First-principles data

monoclinic hafnia, C substituting for O, at the O site with 4 Hf neighbors (average distance 2.20 Å), spin moment 1 μB in the -1 charge state and 0 μB in the -2 charge state
functional: HSE06
remark: one charge is never the lowest (negative U); the host also self-traps holes; such energies were too low in their lab check
vertical PL energy, valence band hole captured by the defect at q = -2: 2.02 eV
vertical photoionization energy for hole emission from charge state -1: 3.97 eV

diamond cubic silicon, substitutional Mg, net spin moment: 1 μB for charge -1, 0 μB for charge -2
functional: HSE06
remark: such energies were too low in their lab check
vertical emission energy for radiative electron capture at charge state -1: 0.19 eV
vertical optical transition energy for electron ionization at q = -2: 0.50 eV
vertical PL energy, valence band hole captured by the defect at q = -2: 0.63 eV
vertical photoionization energy for hole emission from charge state -1: 0.95 eV

carbon (C) (space group #227), substitutional Mo, net spin moment: 0 μB for charge +2, 1 μB for charge +1
functional: HSE06
remark: such energies were too low in their lab check
vertical emission energy for radiative electron capture at charge state +2: 4.56 eV
vertical photoionization energy for hole emission from charge state +2: 0.74 eV

IGZO (InGaZnO4) (space group #10), H interstitial defect neighboring Zn on the Ga site, cation-ordered structure, total magnetic moment 1 μB for q = +1 and 0 μB for q = 0
functional: DD-r2SCAN
remark: such values missed their lab check
vertical emission energy for radiative electron capture at charge state +1: 2.04 eV
vertical photoionization energy for hole emission from charge state +1: 2.04 eV

beta-silicon nitride, Zr substituting for Si, net spin moment: 0 μB for charge 0, 1 μB for charge -1
functional: HSE06
remark: such energies were too low in their lab check
vertical emission energy for radiative electron capture at charge state 0: 0.52 eV
vertical optical transition energy for electron ionization at q = -1: 2.19 eV
vertical PL energy, valence band hole captured by the defect at q = -1: 3.58 eV
vertical photoionization energy for hole emission from charge state 0: 5.25 eV

α-quartz silicon dioxide, O vacancy neighboring Hf substituting for Si, net spin moment: 1 μB for charge +1, 0 μB for charge 0
functional: DD-r2SCAN
remark: one charge is never the lowest (negative U); such values missed their lab check
vertical emission energy for radiative electron capture at charge state +1: 4.61 eV
vertical optical transition energy for electron ionization at q = 0: 7.85 eV
vertical PL energy, valence band hole captured by the defect at q = 0: 2.73 eV
vertical photoionization energy for hole emission from charge state +1: 5.97 eV

4H-silicon carbide, Au substituting for Si, Si(h) site, total magnetization 2 μ_B (q = -1) and 1 μ_B (q = -2)
functional: HSE06
remark: such energies were too low in their lab check
vertical emission energy for radiative electron capture at charge state -1: 0.75 eV
vertical optical transition energy for electron ionization at q = -2: 1.28 eV
vertical PL energy, valence band hole captured by the defect at q = -2: 1.86 eV
vertical photoionization energy for hole emission from charge state -1: 2.39 eV

α-gallium(III) nitride, Ni substituting for Ga, net spin moment: 3 μB for charge 0, 2 μB for charge -1
functional: HISS
remark: such values missed their lab check
vertical emission energy for radiative electron capture at charge state 0: 1.77 eV
vertical optical transition energy for electron ionization at q = -1: 2.99 eV
vertical PL energy, valence band hole captured by the defect at q = -1: 1.06 eV
vertical photoionization energy for hole emission from charge state 0: 2.29 eV

HZO (HfZrO4) (space group #7), Ga substituting for Hf, net spin moment: 1 μB for charge -2, 0 μB for charge -3
functional: DD-r2SCAN
remark: one charge is never the lowest (negative U); the same atoms are lower as another defect; a lower electronic state was found; the host also self-traps holes; such values missed their lab check
vertical PL energy, valence band hole captured by the defect at q = -3: 3.96 eV

zincblende GeSi, C interstitial defect, atomically ordered alloy, net magnetization 0 μB/cell (q = 0), 1 μB/cell (q = -1)
functional: r2SCAN
remark: such energies were too low in their lab check
vertical emission energy for radiative electron capture at charge state 0: 0.12 eV
vertical optical transition energy for electron ionization at q = -1: 0.31 eV
vertical PL energy, valence band hole captured by the defect at q = -1: 0.46 eV
vertical photoionization energy for hole emission from charge state 0: 0.66 eV

monoclinic zirconium dioxide, S substituting for O, at the O site with 3 Zr neighbors (average distance 2.09 Å), spin moment 1 μB in the +1 charge state and 0 μB in the 0 charge state
functional: DD-r2SCAN
remark: it has rearranged away from the named sites; one charge is never the lowest (negative U); the host also self-traps holes; such values missed their lab check
vertical PL energy, valence band hole captured by the defect at q = 0: 0.89 eV
vertical photoionization energy for hole emission from charge state +1: 3.40 eV

zinc-blende InP (space group F-43m), Ga on P's site, net spin 0 μB at charge +4 and 1 μB at charge +3, in a metastable form at charge +3
functional: HISS
remark: it has rearranged away from the named sites; one charge is never the lowest (negative U); such values missed their lab check
vertical emission energy for radiative electron capture at charge state +4: 0.99 eV
vertical optical transition energy for electron ionization at q = +3: 1.62 eV
vertical PL energy, valence band hole captured by the defect at q = +3: 0.11 eV
vertical photoionization energy for hole emission from charge state +4: 0.74 eV

beta-Ga2O3 (space group C2/m), interstitial C, net spin 0 μB at charge +2 and 1 μB at charge +1
functional: r2SCAN
remark: one charge is never the lowest (negative U); the host also self-traps holes; such energies were too low in their lab check
vertical PL energy, valence band hole captured by the defect at q = +1: 1.39 eV

wurtzite ZnO (space group P63mc), K on Zn's site, net spin 1 μB at charge 0 and 0 μB at charge -1
functional: HISS
remark: such values missed their lab check
vertical emission energy for radiative electron capture at charge state 0: 1.48 eV
vertical photoionization energy for hole emission from charge state 0: 1.98 eV

wurtzite AlN (space group P63mc), Zr on Al's site, net spin 1 μB at charge 0 and 2 μB at charge -1
functional: HISS
remark: such values missed their lab check
vertical emission energy for radiative electron capture at charge state 0: 0.06 eV
vertical optical transition energy for electron ionization at q = -1: 1.58 eV
vertical PL energy, valence band hole captured by the defect at q = -1: 5.03 eV
vertical photoionization energy for hole emission from charge state 0: 6.56 eV

rutile titania (space group #136), Ag substituting for Ti, net spin moment: 0 μB for charge +1, 1 μB for charge 0
functional: r2SCAN
remark: the same atoms are lower as another defect; depends on the cell's size; such energies were too low in their lab check
vertical emission energy for radiative electron capture at charge state +1: 1.25 eV

α-aluminum oxide, Au interstitial defect, net spin moment: 1 μB for charge +2, 0 μB for charge +1
functional: HISS
remark: the same atoms are lower as another defect; it has rearranged away from the named sites; such values missed their lab check
vertical emission energy for radiative electron capture at charge state +2: 4.12 eV
vertical optical transition energy for electron ionization at q = +1: 7.35 eV
vertical PL energy, valence band hole captured by the defect at q = +1: 2.10 eV
vertical photoionization energy for hole emission from charge state +2: 5.32 eV

bixbyite In2O3 (space group Ia-3), Cu on In's site, on the In site with 6 O neighbours at a mean 2.19 Å, net spin 2 μB at charge 0 and 1 μB at charge -1, in a metastable form at charge 0
functional: DD-r2SCAN
remark: the host also self-traps holes; such values missed their lab check
vertical PL energy, valence band hole captured by the defect at q = -1: 0.90 eV
vertical photoionization energy for hole emission from charge state 0: 2.90 eV

diamond-cubic germanium, substitutional Se, net spin moment: 1 μB for charge +1, 0 μB for charge 0
functional: r2SCAN
remark: depends on the cell's size; such energies were too low in their lab check
vertical emission energy for radiative electron capture at charge state +1: 0.15 eV
vertical optical transition energy for electron ionization at q = 0: 0.16 eV
vertical PL energy, valence band hole captured by the defect at q = 0: 0.28 eV
vertical photoionization energy for hole emission from charge state +1: 0.30 eV